Q: What does r2SCAN give for nitrogen at the Σ17 (530)[001] symmetric tilt boundary of bcc Mo (most stable interstitial site, one solute atom per 0.87 nm²) (remark: this method missed its lab check)?
A: The segregation energy from an interstitial site in bulk Mo (negative if bound) is -1.95 eV.